{"formula": "RbCa(N3)2Br", "sg": "Cmmm", "xc": "r²SCAN", "crystallographic density D_x [g/cm³]": 2.15, "formation energy with respect to competing phases [meV per atom]": 141, "cohesion energy [eV/atom]": 4.18}
{"formula": "K₂SnF₆ (potassium hexafluorostannate)", "sg": "P31c, no. 159", "xc": "r²SCAN", "ion-clamped dielectric constant": 1.99, "frequency of the lowest Γ-point optical mode [1/cm]": 42, "highest Γ-point phonon frequency including LO–TO splitting [1/cm]": 592, "mean polar phonon frequency [1/cm]": 113}
{"formula": "ThRhSi", "sg": "P6₃/mmc, no. 194", "xc": "anisotropic Eliashberg theory in PBEsol", "T_c (aniso. Eliashberg) [K]": 13.3}
{"formula": "Ba(N₃)Cl", "sg": "P2₁/m, no. 11", "xc": "r2SCAN+rVV10", "cell volume per atom [Å³ per atom]": 19.0}
{"formula": "Ta₂WAlC₂", "sg": "P6₃/mmc, no. 194", "xc": "r²SCAN", "ΔH_f [eV/atom]": -0.29}
{"formula": "Sr₄PbSn", "sg": "P2₁/m, no. 11", "xc": "r2SCAN+rVV10", "crystallographic density D_x [g/cm³]": 4.93, "formation energy with respect to competing phases [meV per atom]": 0, "cohesion energy [eV/atom]": 3.13}
{"formula": "LiTi₅N₆", "sg": "C2/m, no. 12", "xc": "r2SCAN, for the best-conducting or the mean polarisation", "remark": "above a zero of ε1 at 2.06 eV that is too damped to count", "energy of the first plasmon for the polarisation of highest conductivity or averaged over polarisations [eV]": 12.45}
{"formula": "ordered K₀.₅Li₁.₅Au", "sg": "P4/nmm, no. 129", "xc": "r²SCAN", "cell volume per atom [Å³ per atom]": 26.3}